Q: What does r2SCAN give for cotunnite-type SrH2 in Pnma (at 300 K)?
A: The median MFP of heat-carrying phonons is 25 nm, the median speed of heat-carrying phonons is 2.1 km s⁻¹ and the median heat-carrier lifetime is 12 ps.

Q: What does r2SCAN give for orthorhombic ZnInCrSe4 in Imma (at 600 K)?
A: The phonon frequency at 50% of cumulative κ_lat (grain size 100 nm) is 43 1/cm and the phonon frequency at 90% of cumulative κ_lat (grain size 100 nm) is 130 1/cm.

Q: What does r2SCAN give for tetragonal BaGa4Sb2O12 in I4/m (at 300 K)?
A: The frequency at which the normalised accumulated lattice thermal conductivity reaches 50% is 59 1/cm and the frequency at which the normalised accumulated lattice thermal conductivity reaches 90% is 209 1/cm.

Task: estimate the r2SCAN result for half-Heusler HfIrSb (at 600 K).
Answer: lattice component of thermal conductivity (κl) 10 W/m-K, monoisotopic lattice thermal conductivity 10 W/m-K, polycrystalline lattice thermal conductivity (100 nm grain size) 7.4 W/m-K, lattice contribution to the thermal diffusivity 5.2 mm²/s, ρc_v 1.97 MJ/(m³ K) and heat-capacity-weighted anharmonic linewidth-to-frequency ratio in percent 0.62

Task: estimate the r2SCAN result for RbIO3 in R3m.
Answer: static k value 7.5

Q: What does r2SCAN give for rhombohedral Sc3CrS6 in R-3 (remark: without LO-TO splitting)?
A: The highest phonon wavenumber at q = 0 (without LO–TO splitting) is 353 1/cm.

Q: What does r2SCAN give for La4O4Se2S in Amm2 (at 600 K)?
A: The phonon frequency at 50% of cumulative κ_lat (grain size 100 nm) is 74 1/cm and the phonon frequency at 90% of cumulative κ_lat (grain size 100 nm) is 345 1/cm.

Q: What does r2SCAN + SOC give for mobile holes (h⁺) in orthorhombic InAlS3 in Cmc21?
A: The maximum PF/τ at 300 K is 14 ×10¹⁰ W/(m K² s), the maximum PF/τ at 600 K is 36 ×10¹⁰ W/(m K² s) and the maximum PF/τ at 900 K is 53 ×10¹⁰ W/(m K² s).

Task: estimate the HSE06 + SOC result for electrons in CaCuScTe2Se in Cmcm.
Answer: absolute Seebeck coefficient S(T = 600 K) at doping level N = 1e+18 cm⁻³ -518 uV/K, absolute Seebeck coefficient S(T = 600 K) at doping level N = 1e+19 cm⁻³ -323 uV/K, absolute Seebeck coefficient S(T = 600 K) at doping level N = 1e+20 cm⁻³ -148 uV/K and absolute Seebeck coefficient S(T = 600 K) at doping level N = 1e+21 cm⁻³ -56 uV/K

Q: What does r2SCAN give for La2MgGa7 in P-4m2?
A: The maximum phonon energy is 34 meV.

Task: estimate the r2SCAN result for triclinic Cu5O2(AsO4)2 in P-1 (at 300 K).
Answer: cubic anharmonic force as a percentage of the harmonic force at classical thermal displacements 18, percentage contribution of four-phonon processes to the scattering of heat-carrying phonons 27 and percent of lattice heat conduction due to interband phonon tunneling 21

Experiment gives TaC (Fm-3m) a linear thermal expansion coefficient of 6.29 10⁻⁶/K (fcc).
Task: estimate the r2SCAN result for rock-salt tantalum(IV) carbide in Fm-3m.
Answer: mean coefficient of linear thermal expansion at 100 K 3.5 ppm/K, mean coefficient of linear thermal expansion at 200 K 5.0 ppm/K, mean coefficient of linear thermal expansion at 300 K 6.0 ppm/K, mean coefficient of linear thermal expansion at 400 K 6.6 ppm/K, mean coefficient of linear thermal expansion at 500 K 6.9 ppm/K and mean coefficient of linear thermal expansion at 700 K 7.2 ppm/K

Q: What does r2SCAN give for monoclinic Dy2CuB8O16 in P21/c?
A: The average phonon frequency of the Dy atoms is 134 1/cm, the average phonon frequency of the Cu atoms is 212 1/cm, the average phonon frequency of the B atoms is 890 1/cm and the average phonon frequency of the O atoms is 550 1/cm.

Task: estimate the r2SCAN + SOC result for mobile holes (h⁺) in orthorhombic CaY2S4 in Pnma.
Answer: absolute Seebeck coefficient S(T = 900 K) at doping level N = 1e+18 cm⁻³ 654 uV/K, absolute Seebeck coefficient S(T = 900 K) at doping level N = 1e+19 cm⁻³ 456 uV/K, absolute Seebeck coefficient S(T = 900 K) at doping level N = 1e+20 cm⁻³ 262 uV/K and absolute Seebeck coefficient S(T = 900 K) at doping level N = 1e+21 cm⁻³ 97 uV/K

Task: estimate the r2SCAN result for hexagonal Sr4Zn3F14 in P-62m.
Answer: nearest-neighbour bond length d(Zn–F) 1.96 Å and nearest-neighbour bond length d(Sr–F) 2.48 Å

Task: estimate the r2SCAN + SOC result for holes in Sr3Zn2P4 in C2/m (remark: The undoped crystal's own electrons and holes change the coefficient by 10 μV/K or more up to 10²⁰ per cm³ at 300 K, up to 10²⁰ at 600 K and up to 10²⁰ at 900 K, and the second set's often at heavier doping and lower temperature too. Those values, of which some even have their sign reversed, hang on the overlap, and on giving electrons and holes the same relaxation time. r2SCAN can close a real gap. HSE06 gives these bands a gap of 0.26 eV).
Answer: absolute Seebeck coefficient S(T = 900 K) at doping level N = 1e+18 cm⁻³ -6 uV/K, absolute Seebeck coefficient S(T = 900 K) at doping level N = 1e+19 cm⁻³ -3 uV/K, absolute Seebeck coefficient S(T = 900 K) at doping level N = 1e+20 cm⁻³ 28 uV/K and absolute Seebeck coefficient S(T = 900 K) at doping level N = 1e+21 cm⁻³ 41 uV/K

Task: estimate the r2SCAN result for hexagonal Ho3CuSnS7 in P63.
Answer: maximum squared thickness-shear coupling factor 4.5 %, max. e31,f (clamped film) 0.51 C/m² and energy-harvesting figure of merit FOM_max 1.9 GPa

Task: estimate the r2SCAN result for rhombohedral Bi3InO6 in R-3.
Answer: high-frequency dielectric constant 5.31, ε_ion 18.7, refractive index 2.30, double refraction 0.110, normal-incidence reflectance below the band gap 0.156 and clamped-ion polarisability 23.3 Å³ per formula unit

Q: What does r2SCAN+rVV10 give for anticotunnite dirubidium sulfide (at 300 K)?
A: The lattice component of thermal conductivity (κl) is 0.69 W/m-K, the monoisotopic lattice thermal conductivity is 0.69 W/m-K, the polycrystalline lattice thermal conductivity (100 nm grain size) is 0.61 W/m-K, the lattice contribution to the thermal diffusivity is 0.58 mm²/s, the ρc_v is 1.19 MJ/(m³ K) and the heat-capacity-weighted anharmonic linewidth-to-frequency ratio in percent is 5.5.

Q: What does r2SCAN + SOC give for Ag2HgGeSe2S2 in Fmm2 (remark: The undoped crystal's own electrons and holes change the coefficient by 10 μV/K or more up to 10¹⁸ per cm³ at 300 K, up to 10¹⁹ at 600 K and up to 10²⁰ at 900 K, and the second set's often at heavier doping and lower temperature too. Those values, of which some even have their sign reversed, hang on the gap, and on giving electrons and holes the same relaxation time. r2SCAN usually makes a gap too narrow. HSE06 gives these bands a gap of 0.82 eV)?
A: The thermoelectric power of the undoped crystal parallel to the c axis at 300 K is -319 uV/K, the thermoelectric power of the undoped crystal parallel to the c axis at 600 K is -170 uV/K and the thermoelectric power of the undoped crystal parallel to the c axis at 900 K is -128 uV/K.

Task: estimate the HSE06 + SOC result for mobile holes (h⁺) in Ruddlesden-Popper Sr2ZrO4.
Answer: absolute Seebeck coefficient S(T = 900 K) at doping level N = 1e+18 cm⁻³ 785 uV/K, absolute Seebeck coefficient S(T = 900 K) at doping level N = 1e+19 cm⁻³ 587 uV/K, absolute Seebeck coefficient S(T = 900 K) at doping level N = 1e+20 cm⁻³ 390 uV/K and absolute Seebeck coefficient S(T = 900 K) at doping level N = 1e+21 cm⁻³ 203 uV/K

Q: What does r2SCAN + SOC give for orthorhombic PbSnS3 in Pnma (remark: The undoped crystal's own electrons and holes change the coefficient by 10 μV/K or more up to 10¹⁸ per cm³ at 900 K, and the second set's often at heavier doping and lower temperature too. Those values hang on the gap, and on giving electrons and holes the same relaxation time. r2SCAN usually makes a gap too narrow. HSE06 gives these bands a gap of 1.56 eV)?
A: The intrinsic Seebeck coefficient at 600 K with DOS scattering is 198 uV/K and the intrinsic Seebeck coefficient at 900 K with DOS scattering is 169 uV/K.

Q: What does r2SCAN + SOC give for holes in TaO(AsO4) in P4/n?
A: The absolute Seebeck coefficient S(T = 300 K) at doping level N = 1e+18 cm⁻³ is 784 uV/K, the absolute Seebeck coefficient S(T = 300 K) at doping level N = 1e+19 cm⁻³ is 586 uV/K, the absolute Seebeck coefficient S(T = 300 K) at doping level N = 1e+20 cm⁻³ is 388 uV/K and the absolute Seebeck coefficient S(T = 300 K) at doping level N = 1e+21 cm⁻³ is 192 uV/K.

Q: What does r2SCAN + SOC give for electrons in Rh3InPbS2 in R-3m (remark: The undoped crystal's own electrons and holes change the coefficient by 10 μV/K or more up to 10²¹ per cm³ at 300 K, up to 10²¹ at 600 K and up to 10²¹ at 900 K, and the second set's often at heavier doping and lower temperature too. Those values hang on the overlap, and on giving electrons and holes the same relaxation time. r2SCAN can close a real gap. HSE06 gives these bands no gap)?
A: The maximum PF/τ at 300 K is 2.2 ×10¹⁰ W/(m K² s), the maximum PF/τ at 600 K is 5.1 ×10¹⁰ W/(m K² s) and the maximum PF/τ at 900 K is 4.5 ×10¹⁰ W/(m K² s).